NiPtAu$_2$Sn$_6$ in P2$_1$/c by r²SCAN -> worst-axis ρ$_{0λ}$ 26.5 ×10⁻¹⁶ Ω m²
Pd$_{12}$Cu$_3$Ga in P4/mmm by r²SCAN -> worst-axis ρ$_{0λ}$ 8.54 ×10⁻¹⁶ Ω m²